PbZn₂Co₃ (P-3m1, No. 164) by PET-OMat-S (machine-learned potential) => bulk elastic modulus 144 GPa
Ag₃LiNa₂C₆ (R32, No. 155) by PET-OMat-S+D3(BJ) (machine-learned potential) => bulk elastic modulus 30 GPa
Pt2CuAl (Pmmm) by PBEsol => bulk elastic modulus 220 GPa
HgAg₂GeSe₄ (Pmn2₁, No. 31) by SevenNet-0 (machine-learned potential) => bulk elastic modulus 42 GPa
Ni₄Ir (I4/mmm, No. 139) by SevenNet-l3i5 (machine-learned potential) => bulk elastic modulus 214 GPa
Ga₆PAs₅ (R3, No. 146) by GFN1-xTB (tight binding) => bulk elastic modulus 57 GPa
Al₄GaSb₂As₃ (I-4m2, No. 119) by r2SCAN => bulk elastic modulus 67 GPa
Pd₃Rh (Cmmm, No. 65) by HSE06 => bulk elastic modulus 204 GPa
NaCuGa2Te4 (I-42m) by PET-OMat-S (machine-learned potential) => bulk elastic modulus 34 GPa
AlCu₃Ir₄ (I4/mmm, No. 139) by PET-OMAD-S (machine-learned potential) => bulk elastic modulus 246 GPa
LiNaFr₂Se₂ (P-4m2, No. 115) by PET-MAD-S 1.6 (machine-learned potential) => bulk elastic modulus 19 GPa
AlZn₂ (Immm, No. 71) by PBEsol => bulk elastic modulus 86 GPa
SnCuSb₂ (I-42d, No. 122) by PBEsol => bulk elastic modulus 55 GPa
Sc4Bi2PSe (P4/mmm) by HISS => bulk elastic modulus 81 GPa
Ni₂PdPtFe₄ (Cmmm, No. 65), at 10 GPa by r2SCAN => bulk elastic modulus 239 GPa
PbHf₃ (Cmcm, No. 63) by SevenNet-0 (machine-learned potential) (remark: doubtful) => bulk elastic modulus 107 GPa